- orthorhombic Cs2PuO3 (Cmc21, #36): r²SCAN+U nearest-neighbour Pu–O distance 2.04 angstrom, nearest-neighbour Cs–O distance 2.98 angstrom
- orthorhombic Nb2Ni2Sn (Cmmm, #65): r²SCAN Sn 5p orbital occupancy per atom 2.9, centre of gravity of the occupied Sn 5p states with respect to the Fermi energy -3.86 eV
- cubic TiMnIr2 (Fm-3m, #225): r²SCAN unscreened free-carrier plasma energy ħω_p 2.59 eV, lowest plasmon energy 20.80 eV, solar energy absorption of an opaque layer 43 %, visible light transmittance of a 10 nm film 12 %, mean imaginary dielectric constant ε₂ due to interband transitions at wavelengths of 800 to 2500 nm 38
- cubic Cs2SrCaBr6 (Fm-3m, #225): r²SCAN+rVV10 nearest-neighbour Ca–Br distance 2.83 angstrom, nearest-neighbour Sr–Br distance 2.95 angstrom, nearest-neighbour Cs–Br distance 4.09 angstrom
- CuMnS2 (Pmma): r²SCAN ε″ (interband, 3 eV) 5.2, ε″ (interband, 5 eV) 5.7
- Ti3Ni4Ge2Si2 (Immm): r²SCAN reflectance dip wavelength 720 nm, reflectance R(λ_dip) 52 %
- cubic LiCu3HfS4 (P-43m, #215): r²SCAN E_coh with spin-orbit coupling 4.39 eV/atom
- monoclinic Ta5Ni (C2/m, #12): r²SCAN atomic volume 17 A^3/atom
- tetragonal Cu2CdCl4 (P-42m, #111): r²SCAN + SOC valence-band spin splitting Δv 9 meV, valence-band spin-splitting coefficient α 0.13 eV Å, conduction-band spin splitting Δc 0.00 meV
- orthorhombic Ba2AuSb3 (Fmmm, #69): r²SCAN+rVV10 Bader volume averaged over Ba sites 29.1 Å³, Bader volume averaged over Au sites 31.7 Å³, Bader volume averaged over Sb sites 37.6 Å³
- hexagonal BaCa3S4 (P63/mmc, #194): r²SCAN+rVV10 main component Vzz of the EFG tensor at Ba -14.6 ×10²¹ V/m², quadrupole asymmetry parameter for barium 0.00, absolute value of the nuclear quadrupole coupling constant of barium 83.4 MHz, maximum barium nuclear quadrupole resonance (NQR) frequency 41.7 MHz
- orthorhombic FeRuIr (Imm2, #44), 99Ru Mössbauer effect: r²SCAN Ru IS vs. Ru metal -0.09 mm/s
- FeNi6Zn (P4/mmm): HSE06 computed E_gap 0.0 eV
- monoclinic AuNb2Se6 (C2/m, #12): r²SCAN+rVV10 reflectance at 450 nm 38 %, reflectance at 550 nm 39 %, reflectance at 633 nm 37 %, reflectance at 650 nm 37 %
- MAX-phase Cr2GaN: r²SCAN (remark: metallic, and in good metals electrons carry most of the heat) K/G 1.37, longitudinal sound velocity vL 6.69 km/s, shear-wave speed cs 4.07 km/s, average sound velocity 4.50 km/s, ΘD 591 K, minimum phonon thermal conductivity 1.6 W/(m K)
- monoclinic Mg4Ni2Sn5 (P2/m, #10): r²SCAN ε″ (interband, 0.5 eV) 101, ε″ (interband, 0.75 eV) 66, ε″ (interband, 1 eV) 59, ε″ (interband, 1.25 eV) 43, ε″ (interband, 1.5 eV) 32, ε″ (interband, 2 eV) 22